Computed values

When HfCuGa in P-62m is calculated with PET-OMat-S (machine-learned potential), the V/N is 16.1 Å³ per atom.
When a neutral vacant C site (Va_C) (next to 2 C) in YC2 in C2/m (24-atom cell, Y-rich) is calculated with SevenNet-0 (machine-learned potential), the E_form is 0.63 eV.
We ran LDA on Ni2ZnAl2 in P-3m1 and found that its electronic density of states near the Fermi level (within about 0.4 eV) is 0.425 states/eV per atom.
We ran LDA on a neutral vacant In site (Va_In) (site 2 of 5) in In5GaP5Sb in Pmm2 (24-atom cell) (remark: doubtful) and found that its net μ_spin per cell is 0.204 Bohr magnetons and its highest spin magnetic moment among all atomic sites is 0.034 Bohr magnetons.